compound	space group	case	method	remark	result	lab value
orthorhombic Ag5Si	No. 38	+3% strain along the [100] axis, no transverse cell relaxation	GGA-PBEsol	-	density of electronic states g(E) within roughly 0.2 eV on either side of the Fermi level 0.322 states/eV per atom; energy difference ΔE with respect to the unstrained lattice 6.488 meV/atom; longitudinal stress in uniaxial tension (+) or compression (−) 4.165 GPa	-
B1 TaC	-	-	r2SCAN meta-GGA	-	density of electronic states g(E) within roughly 0.2 eV on either side of the Fermi level 0.301 states/eV per atom; ⟨vF⟩ 9.940 10⁵ m/s; isotropic shear modulus μ (Hill approximation) 231.5 GPa; Hill-averaged Young's modulus 566.4 GPa; single-crystal elastic constant C11 745.5 GPa; single-crystal elastic constant C12 138.8 GPa	shear modulus = 220 GPa (B1, 300 K), Young's modulus = 560 GPa, C11 = 550 GPa (B1, single crystal, neutron data), C12 = 150 GPa (B1, single crystal, neutron data)
La2TiZnSb2O2	P-4m2	-	HSE06 hybrid DFT	-	density of electronic states g(E) within roughly 0.2 eV on either side of the Fermi level 0.417 states/eV per atom; isotropic shear modulus μ (Hill approximation) 37.49 GPa; Hill-averaged Young's modulus 95.95 GPa; single-crystal elastic constant C11 142.2 GPa; single-crystal elastic constant C12 47.95 GPa; single-crystal elastic constant C13 51.39 GPa	-
cubic HfFeIr6	No. 225	-	r2SCAN meta-GGA	not the ground state	density of electronic states g(E) within roughly 0.2 eV on either side of the Fermi level 0.907 states/eV per atom; spin polarisation in the vicinity of the Fermi level 31.46 %; maximum atom-resolved spin moment 3.366 Bohr magnetons	-